Simulation summary

Cu(111) substrate with a pseudomorphic V coating, θ = 3 ML; r2SCAN+rVV10; work function Φ: 5.50 eV; d_min between first-ML atoms and substrate Cu: 2.62 Å; first-layer Bader charge per atom: 0.21 e; absolute Hirshfeld spin moment per atom of the top layer: 0.00 μ_B; first moment of the top layer's d-projected DOS relative to EF: 0.74 eV
SF6 on the Si(100)-(2×1):F surface, one F on every dimer atom, coverage 0.85 per nm², reacted: split into SF4 (unbound) and 2 × F (on Si), 2 S-F bonds opened; r2SCAN+rVV10 (remark: not checked against measurements; other products may be lower); reaction energy for chemisorption from the gas, with reaction at the surface (negative = exothermic): -4.11 eV
junction of two Cu3Au-type Al3Sc(111) electrodes separated by a layer of F with an areal density of 3.5 atoms nm⁻², bottom-to-top order, close-packed directions parallel, both leads aligned; DFT (PBEsol) (remark: the same calculation in r2SCAN missed its lab check; an idealized interface; the parted faces rebuild); minimum work of separation: 1.90 J/m^2
gas-phase F⁺ formation via e⁻ + CF3OCF=CF2 → F⁺ + CF2OCFCF2 + 2e⁻, parent molecule: perfluoro(methyl vinyl ether); r2SCAN-D4//ωB97X-D3(BJ); thermochemical threshold at 0 K: 22.83 eV
isolated K⁰–Sn⁰ atom pair, putative electronic ground state; scalar-relativistic r2SCAN; highest occupied one-electron energy level at an internuclear separation of 2 Å: -2.79 eV; highest occupied one-electron energy level at an internuclear separation of 2.2 Å: -3.08 eV; highest occupied one-electron energy level at an internuclear separation of 2.4 Å: -3.23 eV; highest occupied one-electron energy level at an internuclear separation of 2.6 Å: -3.39 eV; highest occupied one-electron energy level at an internuclear separation of 2.8 Å: -3.46 eV
unsupported (11-20) slab of corundum-type α-Al2O3 (space group R-3c) containing 4 cation layers, pristine surface, indexed using lattice parameters 4.8, 4.8 and 13.0 Å; one-shot HSE06 on r2SCAN+rVV10 orbitals and geometries (remark: not checked against measurements); surface energy per unit area (mean of both faces): 2.1 J/m^2; energy relative to the bulk α (corundum, R-3c) phase: 588.7 meV per cation
amorphous InGaZnO4 (a-InGaZnO4), O atom (bonded to 2 In, 1 Ga and 1 Zn; 3.77 Å from the defect) at an O vacancy (charge +2; the missing O was bonded to 2 In, 1 Ga and 1 Zn; nearest metals In at 2.3 Å, Zn at 2.4 Å, In at 2.5 Å, Ga at 2.8 Å and Zn at 3.3 Å); r2SCAN meta-GGA (remark: such values missed their lab check; a learned potential made the glass); oxygen-17 quadrupolar coupling C_Q: 1.49 MHz; asymmetry ηQ of the quadrupole coupling tensor: 0.37
the reactant complex of the gas-phase oxidative addition Ru(dmbd)(CO)2 + HCl → RuH(dmbd)Cl(CO)2, singlet; dmbd: 2,3-dimethylbutadiene; PW6B95-D3(BJ)//ωB97X-D3(BJ) (remark: not checked against measurements); enthalpy at 298 K with respect to the infinitely separated reactants: -37.5 kJ/mol
gallium mononitride, Cd replacing Ga; DD-RSH-CAM (remark: this method missed its lab check on levels); ZPL energy for electron capture by the 0 charge state: 2.73 eV; Franck–Condon shift for electron capture at charge 0: 0.48 eV; average phonon energy ⟨ħω⟩ for electron trapping at a defect of charge 0: 59 meV; Huang–Rhys factor S (lower bound, electron capture, q = 0): 8.1; classical barrier for nonradiative electron capture in the 0 charge state: 2.66 eV; vertical emission energy for radiative electron capture by the 0 state: 2.25 eV
Mo(110) (clean surface), reaction IiPr → C9H15N2* + H* (by C-H scission; IiPr = 1,3-diisopropylimidazol-2-ylidene), in-plane cell area 1.12 nm², pressure of the gas 10 Pa; transition-state theory on rev-vdW-DF2//r2SCAN+rVV10 (remark: this method missed its lab check on sticking probabilities; assumes that the H is carried off); log10 of the net rate per site in s⁻¹ at 150 °C, ignoring competing reactions: 4.3; log10 of the net rate per site in s⁻¹ at 250 °C, ignoring competing reactions: 4.3; log10 of the net rate per site in s⁻¹ at 350 °C, ignoring competing reactions: 4.2; log10 of the net rate per site in s⁻¹ at 450 °C, ignoring competing reactions: 4.2
tetragonal P42/nmc HfO2 with Ce substituting 12.5% of the cations, Hf28Ce4O64 SQS supercell, one configuration, matched to the polar phase's (001) plane at 0% biaxial strain, own lowest-energy orientation; r2SCAN+rVV10 (remark: the tetragonal cell is distorted, and is tetragonal only on average); V/N_cation: 34.19 Å3; mean of the two in-plane normal stresses (positive in tension): 0.0 GPa
alpha-quartz silicon(IV) oxide [P3221, no. 154], Pb replacing Si, charge +1, spin 1/2, about C1 symmetry, nucleus: Pb with 4 O at 1.97 to 2.21 Å, part of the defect, 2.21 Å from the atom with the most spin; HSE06 hybrid DFT (remark: HSE06, which gave the structure, may spread the hole too far); N↑ − N↓ in the atom's Voronoi cell: -0.005 electrons; l = 0 projected spin population in the atom's PAW sphere: -0.001 electrons; p-projected spin magnetization within the atom's PAW sphere: -0.009 electrons; integrated d spin density inside the atomic PAW sphere: 0.001 electrons
aqueous cleavage of the Si-O bond of Si(OPO(OH)2)(OSiH3)2-OSiH3 (a cluster model of SiO2) by F⁻, 3 added explicit waters, c(etchant) = 1 mol/L, along the associative path; LC-ωPBE-D3(BJ)/SMD//B3LYP-D4 (remark: this method missed its lab check; the change with temperature is unreliable); log10 of the pseudo-first-order Eyring rate constant per bond in s⁻¹ at 80 °C and 1 mol/L etchant: 8.6
the Os2Al3-type Ru2Al3(110) / 8 F atoms per nm² / Os2Al3-type Ru2Al3(110) junction, listed from the bottom up, close-packed rows parallel; DFT (PBEsol) (remark: the same calculation in r2SCAN missed its lab check; an idealized interface; a lower structure may exist); minimum work of separation: 2.55 J/m^2
YF3(010), ligand transfer F* + AlCl(CH3)2 → CH3* + AlFCl(CH3), which hands CH3 to a top Y atom (originally bonded to 8 F), 1.66 nm² cell; RPBE//r2SCAN+rVV10 (remark: r2SCAN+rVV10 missed its lab check on barriers; a higher saddle may lie on the way; a lower path may exist); forward activation barrier starting from the adsorbed reactant: 1.54 eV; saddle-point energy relative to the separated reactants: 1.20 eV; backward barrier from the adsorbed product state: 1.00 eV; overall barrier including desorption (largest rise from any state to a later one): 1.54 eV
diamond(100)-(2×1), with one H on each dimer atom, surface C atom (bonded to 4 C; 0.8 Å below the surface's top heavy atom; one of 16 alike); r2SCAN+rVV10; min. C-C bond distance: 1.53 Å; longest C–C bond length: 1.56 Å
amorphous Al2O3 on amorphous InGaZnO4, added Sn atom (bonded to 5 O at 1.97 to 2.11 Å; 1.0 Å into the amorphous InGaZnO4 from the interface) at Sn on Ga's site with added H (charge +2; 0.5 Å into the amorphous InGaZnO4 from the interface) in a stack; HSE06 ΔSCF (remark: atoms' shifts narrowly missed their lab check; one small model of the interface; includes a wider rearrangement of the stack; atoms move off their sites); ECL(Sn 3d5/2) − E_VBM(a-InGaZnO4) on a binding-energy scale calibrated to one measured line: 484.81 eV
dissociation of adsorbed CH4 into CH3* and H* on Si-terminated t-MoSi2(112) (tetragonal); RPBE//rev-vdW-DF2 (remark: not checked against measurements); reaction energy with each species adsorbed separately: -0.65 eV
single rhodium adatom on a bare RuAl(110) surface; rev-vdW-DF2; closest Al separation at the diffusion saddle point (lowest-barrier hop): 2.30 Å; adatom z coordinate at the saddle point of the easiest hop, with the clean surface's topmost atom at z = 0: 1.77 Å; Bader charge at the transition state of the lowest-barrier hop: -0.72 e; size of the adatom's Hirshfeld spin moment at the activated state of the easiest hop: 0.00 μ_B
F⁻ formation from gas-phase FeF(CO)2⁻ by neutral loss of Fe(CO)2; ωB97M-V//ωB97X-D3(BJ) (remark: not checked against measurements; the double hybrid and the other functionals disagree; unsure, as CCSD(T) disagrees; spin-contaminated); reaction energy for dissociation at 0 K: 3.41 eV
Rh_3 cluster on the clean Ti-terminated TiN(111) surface, lowest-energy isomer identified, without surface reaction; RPBE (remark: the same calculation in r2SCAN+rVV10 missed its lab check; the program warned about an electronic state; the slab's magnetism may be an artefact); energy released per atom when isolated adatoms aggregate into the cluster (positive if exothermic): 0.08 eV; adatom detachment energy (one atom, final state an isolated adatom): 0.18 eV
isolated Y⁰–Ru⁰ atom pair, lowest-lying state found, measured from the free-atom dissociation limit; scalar-relativistic MP2 (remark: not checked against measurements; less sure, as one determinant describes the pair poorly; far from CCSD(T), as second order isn't enough); interaction energy ΔE_int at 1.6 Å: 1.165 eV; interaction energy ΔE_int at 1.8 Å: -4.743 eV; interaction energy ΔE_int at 2 Å: -6.163 eV
Cl-passivated Si(001)-(2×1), reaction H(g) + Cl* → HCl(g) (abstraction by a radical) at a surface Ge atom next to Ge, A = 2.36 nm² per surface cell; rev-vdW-DF2//r2SCAN+rVV10 (remark: not checked against measurements); adsorption energy of the reactant before it reacts (negative values mean binding): -0.07 eV; reaction energy ΔE, separated reactants → separated products: -1.05 eV; reaction energy excluding product desorption (separated reactants to adsorbed products): -1.34 eV; E_des (product): 0.28 eV
Pca2_1 HfO2:(Y,Sc) with 6.25% Y and 6.25% Sc on the cation sublattice and 3.12% charge-compensating V_O on the O sublattice, mechanically free, single Hf28Y2Sc2O62 SQS, monodomain, long axis as 1, polarization as 3, sign of P taken from the fluorite reference; DFT-LDA (remark: not checked against measurements); stiffness tensor element c11: 392 GPa; stiffness tensor element c22: 389 GPa; stiffness tensor element c33: 395 GPa; stiffness tensor element c23: 138 GPa; stiffness tensor element c13: 136 GPa; stiffness tensor element c12: 163 GPa
amorphous Si3N4 with 4.3×10¹⁴ cm⁻² NH2 and 4.3×10¹⁴ cm⁻² NH, tetrakis(dimethylamido)hafnium adsorbed on a full inhibitor layer of butyltrihydroxysilane (bound by Si(nBu)(OH)3 + NH2* → SiC4H11O3* + NH3; 3.4 per nm²), less one molecule per cell,, A = 1.16 nm² per cell; r2SCAN+rVV10 (remark: not checked against measurements; one patch of a glass that a learned potential made; the reference layer relaxed to a lower form; the slab has a lower form); energy change on adsorption of the intact molecule (negative if bound): -1.27 eV
reaction H2* → 2 H* on Al/Ni-terminated NiAl(110) precovered with 8.5 Cl per nm², in-plane cell area 0.94 nm²; optB88-vdW//rev-vdW-DF2 (remark: the same calculation in rev-vdW-DF2 missed its lab check on clean surfaces' barriers); ETS − EIS, with the adsorbed reactant as initial state: 0.81 eV; reverse barrier referenced to the products adsorbed separately: 0.22 eV; Ea,app (from the gas-phase reactant): 0.75 eV; ETS(covered) − ETS(clean), both relative to the gas phase: 0.47 eV
adsorbate-free Cu(111) surface, ordered monolayer of the amine C18H39N (R-NH2 → RNH2*, R = octadecyl), 3.64 molecules/nm², 1 per cell; optB88-vdW on rev-vdW-DF2 geometries (remark: not checked against measurements); grafting energy per molecule from the vapour onto the ungrafted surface (favourable when negative): -2.69 eV
gaseous CoOCl2⁺, quintet, rearranged, cation of: dichlorooxocobalt; ωB97X-D3(BJ); energy of zero-point vibrations: 0.115 eV
gaseous Ga2I6 in the saturated vapor over solid Ga2I6, molecular crystal, space group P21/c, 2 formula units per primitive cell; rev-vdW-DF2 (remark: this method missed its lab check on differences between like compounds; melting and decomposition are ignored; this functional's sublimation energies depend on the pseudopotentials); vapour-phase mole fraction at the temperature where the vapour pressure reaches 1 Torr: 0.023
amorphous Ga-Zn oxide (Ga:Zn = 1:2), O atom (bonded to 2 Ga and 1 Zn at 1.84 to 1.96 Å), defect-free, quenched sample 1; r2SCAN meta-GGA (remark: such values missed their lab check; a learned potential made the glass); oxygen-17 quadrupolar coupling C_Q: 4.77 MHz; asymmetry ηQ of the quadrupole coupling tensor: 0.67
amorphous In-Ga-Zn oxide (In:Ga:Zn = 2:1:2), Zn atom (bonded to 4 O; 3.68 Å from the defect) at an O vacancy (charge 0; the missing O was bonded to 1 In, 1 Ga and 1 Zn; nearest metals Ga at 1.5 Å, Zn at 1.6 Å, In at 2.2 Å, Zn at 3.3 Å and Zn at 3.4 Å); r2SCAN meta-GGA (remark: not checked against measurements; a learned potential made the glass; with the core hole its sign may differ); initial-state Zn 1s binding energy relative to the average for zinc in the defect-free film: -0.16 eV; initial-state contribution to the Zn 1s binding energy shift, referenced to the same atom with no defect present: 0.03 eV
Ru(0001) surface with a 1/4 ML p(2×2) oxygen adlayer in hcp hollow sites, F atom (bonded to Ru of the surface; one of 2 alike) of reacted XeF2 (split into Xe (on Ru) and 2 × F (on Ru)), 0.99 nm⁻² coverage; r2SCAN ΔSCF on r2SCAN+rVV10 geometries (remark: its lab check passed, but had no case like this; other products may be lower); F 1s core-level binding energy (CLBE, Fermi-level reference, aligned to one measured peak): 682.00 eV